{"formula": "KAg7Cd4Si4S16", "sg": "P1", "xc": "r2SCANh", "net magnetic moment μ [μ_B/atom]": 0.0}
{"formula": "orthorhombic La₂Zn₅In", "sg": "Cmcm", "xc": "r2SCAN meta-GGA", "net magnetic moment μ [μ_B/atom]": 0.0}